Computed values

InGaAlSb2As [C2] / PBEsol / average distance between Sb and its 4 nearest neighbours: 2.694 Å / average distance between As and its 4 nearest neighbours: 2.563 Å
orthorhombic titanium iridium silicide TiIrSi2 [Pmc21] / PBEsol / volume per atom: 13.9 Å3/atom
monoclinic ordered Sn0.5Ge0.5S2 [P2/m] / optB88-vdW / formation energy: -0.43 eV/atom
L12 FeNi3 [Pm-3m], (111) surface, 8.2 Å thick film / WC / density of states within about 0.2 eV of the Fermi energy: 0.862 states/eV per atom / spin polarization near the Fermi level: -67.51 % / largest atomic spin magnetic moment: 2.952 Bohr magnetons
LaMn2Si2 [I4/mmm], (101) surface, 3.7 Å film / PBEsol / work function Φ: 4.72 eV
orthorhombic LaGeSi [F222] / PBE / volume per atom: 23.1 Å3/atom
tetragonal SnCa2PBr3 [P4/mmm] / SCAN / volume per atom: 29.3 Å3/atom
monoclinic ordered Sn0.5Ge0.5S0.75Te0.25 [Pm], freestanding sheet, 2-layer / LDA (remark: doubtful) / CBM depth below vacuum: 4.68 eV
tungsten sulfide WS2, vanadium dopant on a tungsten site in a sheet, with 25% vanadium / MS2 / work function Φ: 5.86 eV
PdAu [R-3m], Ni substituting for Pd, under +1% of biaxial strain in the (0001) plane ({111} on the underlying cubic axes), 1 in 16 / PBEsol / net spin magnetic moment per cell: 0.844 Bohr magnetons / largest atomic spin magnetic moment: 0.565 Bohr magnetons
WMoSTe3 [P3m1], As substituting for Te (site 1 of 3), 1 in 12 / MACE-MPA-0 (machine-learned potential) (remark: doubtful: it includes the strain energy of another functional's geometry) / substitution energy: 0.43 eV
trigonal WMo2 intermetallic [P-3m1], (0001) surface, 10.9 Å thick film / MACE-MPA-0 (machine-learned potential) / surface energy γ: 3.30 J/m²
theta-Al2O3 [C2/m], (100) surface, 5.7 Å film / PBE (remark: doubtful: it includes the strain energy of another functional's geometry) / surface energy γ: 0.60 J/m² [lab value: Al2O3 (phase not stated): mean surface energy = 0.9 J/m²]
hexagonal ordered Na0.75Li0.25S [P-6m2], (11-20) surface, 10.8 Å thick film / HSE06 / calculated band gap: 2.27 eV
orthorhombic tantalum platinum silicide TaPtSi2 [Pmn21], (100) surface, 3.5 Å thick film / PBE / density of states within about 0.2 eV of the Fermi energy: 0.838 states/eV per atom
hexagonal palladium nickel silicide PdNiSi [P-62m] / LDA / density of states within about 0.4 eV of the Fermi energy: 0.280 states/eV per atom